1. bare Pt(111), one impact of a neutral 6.8 eV Xe atom, incident at 45° from the normal, on a line that passes 1.53 Å from Pt at the top and 1.54 Å from Pt at the top, slab at 0 K: r2SCAN molecular dynamics (remark: one trajectory, not a mean) total kinetic energy of the atoms remaining at the end of the 424 fs trajectory 0.79 eV, change in potential energy ΔU at the end of the trajectory, t = 424 fs 1.08 eV, energy dissipated by the damping representing the surrounding solid by the end of the 424 fs run 0.83 eV